First-principles data

Sn6As2TeS3 (space group C2/m), 119Sn Mössbauer spectrum
functional: r2SCAN+rVV10
mean isomer shift against CaSnO3 or SnO2: 3.06 mm/s

EuYGe2O7 (space group C2)
functional: r2SCAN shifted to the HSE06 gap
refractive index at long wavelengths: 1.73
electronic permittivity: 3.01
refractive index at 589 nm: 1.76
birefringence at long wavelengths: 0.043
birefringence at 589 nm: 0.046
Abbe number: 37

Ni₅PtSn₂ (space group I4/mmm, No. 139)
functional: r2SCAN
electrons per atom (filled shells, Ni 3d): 8.9
band centre from the Fermi level (filled shells, Ni 3d): -1.62 eV
electrons per atom (filled shells, Pt 5d): 9.0
band centre from the Fermi level (filled shells, Pt 5d): -4.02 eV
electrons per atom (filled shells, Sn 5s): 1.5
band centre from the Fermi level (filled shells, Sn 5s): -8.44 eV

FePd₂Pt (space group P4/mmm, No. 123)
functional: r2SCAN
site moments (Fe): 3.56 μB
site moments (Pd): 0.38 μB
site moments (Pt): 0.44 μB